Within SevenNet-l3i5 (machine-learned potential), a substitutional Cd impurity at the Zn site in O5 Si1 Ti1 Zn1 (Cc) (on 1 of 4 sublattice sites) is found to have a ΔE_sub of 0.60 eV. Within HSE06 hybrid DFT, Ni substituting for Zn in LaPt2Zn3 (P6/mmm) (1 in 18) (remark: doubtful) is found to have a ΔE_sub of 0.40 eV. Within DFT (PBEsol), a substitutional Ru impurity at the Sn site in ilmenite CdSnO3 (on 1 of 8 sublattice sites) is found to have a ΔE_sub of 2.85 eV. Within DFT-LDA, a substitutional Ag impurity at the Mg site in Mg1 Pb3 S4 (C2/m) (on 1 of 6 sublattice sites) (remark: doubtful: it includes the strain energy of another functional's geometry) is found to have a ΔE_sub of 3.18 eV. Pb substituting for Bi in RhPdBi4 (P4/mmm) (1 in 16) was studied in BEEF-vdW (remark: doubtful: it includes the strain energy of another functional's geometry), where its ΔE_sub equals 0.28 eV. A substitutional Co impurity at the Pd site in Fe1 Ni7 Pd2 (P2/m) (on 1 of 6 sublattice sites) was studied in MACE-MPA-0 (machine-learned potential), where its ΔE_sub equals -0.07 eV. A substitutional Mn impurity at the vanadium site (site 6 of 6) in Mg1 O4 V2 (P3m1) (on 1 of 12 sublattice sites) was studied in vdW-DF-cx (remark: doubtful: it includes the strain energy of another functional's geometry), where its ΔE_sub equals 0.79 eV. Within r2SCAN+SOC, a substitutional Si impurity at the C site (site 3 of 3) in C4 O3 Ti8 (C2/m) (on 1 of 8 sublattice sites) (remark: doubtful: it includes the strain energy of another functional's geometry) is found to have a ΔE_sub of 4.05 eV. Within MACE-MPA-0 (machine-learned potential), Ti substituting for Y (17-fold site) in YSi3 (I4/mmm) (1 in 8) is found to have a ΔE_sub of 1.36 eV. A substitutional P impurity at the S site (next to 2 Co, 1 Cr and 1 Mg) in Co1 Cr1 Mg1 S4 (Imma) (on 1 of 16 sublattice sites) was studied in WC (remark: doubtful: it includes the strain energy of another functional's geometry), where its ΔE_sub equals 1.69 eV. Within r2SCAN+SOC, a substitutional Ta impurity at the Hf site in Ge2 Hf1 (P3212) (on 1 of 9 sublattice sites) (remark: doubtful: it includes the strain energy of another functional's geometry) is found to have a ΔE_sub of 0.56 eV. Within DFT-LDA, a substitutional C impurity at the N site (next to 6 Sc) in N4 Sc3 Zr1 (Pm-3m) (on 1 of 16 sublattice sites) (remark: doubtful: it includes the strain energy of another functional's geometry) is found to have a ΔE_sub of 4.02 eV. A substitutional Br impurity at the Se site (next to 4 Hg) in ordered Hg0.375Zn0.625S0.625Se0.375 (P3m1) (on 1 of 9 sublattice sites) was studied in BEEF-vdW (remark: doubtful: it includes the strain energy of another functional's geometry), where its ΔE_sub equals -0.22 eV. A substitutional Si impurity at the Al site (site 1 of 3) in Al5 In1 (P4/mmm) (on 1 of 20 sublattice sites) was studied in MS-PBEl (remark: doubtful), where its ΔE_sub equals 0.42 eV. A substitutional Co impurity at the Ru site in Al3 Ru2 (I4/mmm) (on 1 of 10 sublattice sites) was studied in mBEEF (remark: doubtful: it includes the strain energy of another functional's geometry), where its ΔE_sub equals 0.63 eV. A substitutional Br impurity at the S site (site 6 of 7) in ordered W0.75Mo0.25S1.75Se0.25 (Pm) (on 1 of 28 sublattice sites) was studied in MS-B86bl (remark: doubtful: it includes the strain energy of another functional's geometry), where its ΔE_sub equals 2.41 eV. Within HSE06 hybrid DFT, a substitutional Co impurity at the Pt site in fluorite-type PtSn2 (Fm-3m) (on 1 of 8 sublattice sites) (remark: doubtful: it includes the strain energy of another functional's geometry) is found to have a ΔE_sub of 1.86 eV. Within DFT-LDA, a substitutional As impurity at the Si site in Ge8 Si1 Sn3 (P3m1) (on 1 of 4 sublattice sites) is found to have a ΔE_sub of 0.14 eV. Within DFT (PBEsol), a substitutional N impurity at the S site (4-fold site) in Ba1 Co2 S3 (Cmcm) (on 1 of 12 sublattice sites) is found to have a ΔE_sub of 1.40 eV. A substitutional Y impurity at the Ba site (site 2 of 2) in 6H-BaFeO3 (on 1 of 6 sublattice sites) was studied in r2SCAN meta-GGA, where its ΔE_sub equals -1.64 eV. Within HSE06 hybrid DFT, a substitutional Sn impurity at the As site (4-fold site) in As3 Mg1 Rh4 Sr2 (C222) (on 1 of 9 sublattice sites) is found to have a ΔE_sub of -0.13 eV. A substitutional Cr impurity at the Y site in M-YTaO4 (C2/c) (on 1 of 4 sublattice sites) was studied in MS0 (remark: doubtful: it includes the strain energy of another functional's geometry), where its ΔE_sub equals 5.81 eV. A substitutional Ni impurity at the Co site (site 3 of 3) in Co5 Fe9 Mn2 (P4/mmm) (on 1 of 10 sublattice sites) was studied in BEEF-vdW (remark: doubtful: it includes the strain energy of another functional's geometry), where its ΔE_sub equals 0.36 eV. Sb substituting for Se in MgPb2S2Se (P3m1) (1 in 4) was studied in r2SCAN+rVV10, where its ΔE_sub equals 2.71 eV. A substitutional P impurity at the S site (site 1 of 4) in Mo3 S4 Se4 Ti1 (P3m1) (on 1 of 16 sublattice sites) was studied in r2SCAN+D3(BJ)-ATM, where its ΔE_sub equals 1.67 eV. A substitutional In impurity at the Zn site in Hf1 Rh1 Sc1 Zn1 (P4mm) (on 1 of 8 sublattice sites) was studied in DFT (PBEsol), where its ΔE_sub equals 0.09 eV. Within PET-MAD-S 1.6 (machine-learned potential), Ge substituting for Al in InAlSb2 (R3m) (1 in 7) is found to have a ΔE_sub of 0.98 eV. Within r2SCAN meta-GGA, a substitutional Ce impurity at the vanadium site in Rh3 V1 (Pm-3m) (on 1 of 8 sublattice sites) is found to have a ΔE_sub of -0.33 eV. Within r2SCAN+rVV10, a substitutional Pd impurity at the Mg site in Mg1 Mo1 N2 (P63/mmc) (on 1 of 8 sublattice sites) is found to have a ΔE_sub of 5.47 eV. Within DFT (PBEsol), a substitutional Br impurity at the Te site in stannite Cu2HgSiTe4 (on 1 of 16 sublattice sites) (remark: doubtful) is found to have a ΔE_sub of 0.37 eV. Mn substituting for Zn in Cu2ZnSnS4 (I-4) (1 in 4) was studied in HSE06 hybrid DFT, where its ΔE_sub equals -0.41 eV. Fe substituting for Pd in Pd2AgZn (Fm-3m) (1 in 16) was studied in r2SCAN meta-GGA, where its ΔE_sub equals 1.72 eV.